Simulation summary

Task: estimate the HSE06 hybrid DFT result for zinc at the silicon position in 4H-silicon carbide (4H polytype, charge +1, spin 3/2, on the hexagonal site of Si, about C3v symmetry, nucleus: C with 4 Si at 1.88 to 1.89 Å, 2.95 Å from the atom with the most spin, mean of 6 alike).
Answer: isotropic ¹³C hyperfine coupling constant 3.01 MHz, anisotropic ¹³C HFC A_aniso (A∥ = A_iso + 2A_aniso) 2.23 MHz, integrated spin magnetization in the atom's Voronoi volume 0.061 electrons, PAW-sphere s spin population of the atom 0.002 electrons and p-projected spin magnetization within the atom's PAW sphere 0.038 electrons